PET-OMat-S (machine-learned potential) predicts that Ga3InPSb3 (P3m1) (under uniaxial strain of +2% in the [0001] direction) has a frequency of the lowest Γ-point optical mode (negative values denote imaginary frequencies) of 30.48 cm⁻¹.
GFN1-xTB (tight binding) predicts that laitakarite (Bi4Se3) (R-3m) has a frequency of the lowest Γ-point optical mode (negative values denote imaginary frequencies) of 26.74 cm⁻¹.
PET-OMAD-S (machine-learned potential) predicts that ScTiZn (P4/nmm) has a frequency of the lowest Γ-point optical mode (negative values denote imaginary frequencies) of 105.5 cm⁻¹.
r2SCAN meta-GGA predicts that Sr2MgSb2 (Cmc21) has a frequency of the lowest Γ-point optical mode (negative values denote imaginary frequencies) of 60.37 cm⁻¹.
DFT (PBEsol) gives ordered Mg0.5Cd0.5O (R3m) (+2.4% equibiaxial strain in (0001)) a frequency of the lowest Γ-point optical mode (negative values denote imaginary frequencies) of 91.70 cm⁻¹, a mean phonon thermal conductivity κph at a temperature of 300 K of 20.07 W/m-K, a κ_lat ⊥ c at room temperature of 23.24 W/m-K and an average lattice thermal conductivity of the isotopically pure crystal at room temperature of 21.35 W/m-K.
PET-MAD-S 1.6 (machine-learned potential) gives At4AuIn (I-4) (with the lattice vectors of AgInAt4) a frequency of the lowest Γ-point optical mode (negative values denote imaginary frequencies) of 14.11 cm⁻¹.
PET-OMat-S (machine-learned potential) gives Ca8SnGeP2 (I4/mmm) (at 3 GPa) a frequency of the lowest Γ-point optical mode (negative values denote imaginary frequencies) of 86.43 cm⁻¹.
MACE-MPA-0 (machine-learned potential) gives Au7Sn (Fm-3m) a frequency of the lowest Γ-point optical mode (negative values denote imaginary frequencies) of 35.28 cm⁻¹.